First-principles data

When a manganese dopant on a lanthanum site (Mn(La)) in hexagonal La₂O₃ (charge 0, spin 2, about C1 symmetry, nucleus: La with 7 O at 2.34 to 2.98 Å, 3.91 Å from the atom with the most spin) is calculated with r2SCAN on HSE06 geometries (remark: hardly checked against measurements for such a metal; the isotropic part lacks core polarization), the ¹³⁹La isotropic hyperfine coupling constant is 4.35 MHz and the axial component T of the ¹³⁹La A-tensor (A∥ = a_iso + 2T) is 0.37 MHz.

We ran PBEsol on HSE06 geometries on In on Hf's site next to La on Hf's site in monoclinic HfO2 [P21/c] (charge -1, spin 1/2, about C1 symmetry, nucleus: La with 7 O at 2.24 to 2.48 Å, part of the defect, 4.42 Å from the atom with the most spin) (remark: this charge is never the stable one; the isotropic part lacks core polarization) and found that its ¹³⁹La isotropic hyperfine coupling constant is 121 MHz and its axial component T of the ¹³⁹La A-tensor (A∥ = a_iso + 2T) is 42.8 MHz.